- ScRh4CuIn2 (P4/mmm): DFT-r2SCAN nearest neighbours (Rh–Cu) 2.69 Å, nearest neighbours (Rh–In) 2.69 Å, nearest neighbours (Sc–Rh) 2.75 Å